Formula  Space group  Theory  Remark  Excess enthalpy over a mechanical mixture of I4mm AgCu2Al4 and I4mm AgCu2In4 [meV atom⁻¹]
orthorhombic AgCu2AlIn3 intermetallic  Amm2  r2SCAN  doubtful: the cell and its end members may not have kept one structure  46.06